Simulation summary

Ga4SnSb2Se (I-4) by HSE => calculated bandgap 0.44 eV